According to r2SCAN+rVV10, an unsupported 5-cation-layer ZrO2 (101) slab cleaved from the tetragonal P42/nmc phase (indexed using lattice constants 3.6 × 3.6 × 5.2 Å, O-to-N exchange, 1 × (3 O out, 2 N in) per face per lateral cell of 45 Å²) (remark: not checked against measurements; it may have no barrier to the lower form; only metastable) has a ΔE above the lowest-energy configuration found for the same film of 3 meV per cation.